Q: What does r²SCAN on HSE06 geometries give for a copper-for-boron substitution in BN (F-43m) (charge +1, spin 3/2, about Td symmetry, nucleus: B with 4 N at 1.56 to 1.57 Å, 3.62 Å from the atom with the most spin, mean of 6 alike)?
A: The quadrupole coupling eQVzz/h of ¹¹B is -0.07 MHz and the net spin on the atom (in its Voronoi cell) is -0.001 electrons.

Q: What does r²SCAN on HSE06 geometries give for B on Al's site next to interstitial N in wurtzite AlN (P63mc) (charge +2, spin 1/2, about Cs symmetry, nucleus: B with 3 N at 1.45 to 1.47 Å, part of the defect, 1.45 Å from the atom with the most spin)?
A: The quadrupole coupling eQVzz/h of ¹¹B is 4.30 MHz and the net spin on the atom (in its Voronoi cell) is -0.012 electrons.

Q: What does HSE give for the complex formed by a phosphorus-for-nitrogen substitution and a boron-for-gallium substitution in α-GaN (charge +1, spin 1/2, about Cs symmetry, nucleus: B with 3 N at 1.57 to 1.58 Å and 1 P at 2.15 Å, part of the defect, 2.15 Å from the atom with the most spin) (remark: this charge is never the stable one)?
A: The quadrupole coupling eQVzz/h of ¹¹B is 2.17 MHz, the field-gradient asymmetry η is 0.02, the net spin on the atom (in its Voronoi cell) is 0.058 electrons, the net s spin on the atom (in its PAW sphere) is -0.003 electrons and the net p spin on the atom (in its PAW sphere) is 0.017 electrons.

Task: estimate the r²SCAN on HSE06 geometries result for the complex formed by a zirconium-for-silicon substitution and a boron-for-silicon substitution in low quartz (SiO<sub>2</sub>) (charge 0, spin 1/2, about C1 symmetry, nucleus: B with 4 O at 1.40 to 1.49 Å, part of the defect, 1.48 Å from the atom with the most spin).
Answer: quadrupole coupling eQVzz/h of ¹¹B 1.04 MHz and net spin on the atom (in its Voronoi cell) -0.015 electrons

Task: estimate the r²SCAN on HSE06 geometries result for the complex formed by a boron-for-carbon substitution and an aluminum-for-silicon substitution in 4H-SiC (P6<sub>3</sub>mc) (4H polytype, charge +1, spin 1/2, on the hexagonal site of Si and the quasi-cubic site of C, about Cs symmetry, nucleus: B with 3 Si at 1.93 to 1.96 Å and 1 Al at 2.38 Å, part of the defect and with the most spin) (remark: this charge is never the stable one; probably depends on the cell's size; a mean over unlike nuclei or directions).
Answer: quadrupole coupling eQVzz/h of ¹¹B 4.62 MHz and net spin on the atom (in its Voronoi cell) 0.134 electrons